DFT results

We ran r2SCAN on Sc2PtGa3 (P3m1, trigonal) and found that its electronic density of states at the Fermi level N(EF) is 0.54 per eV per atom.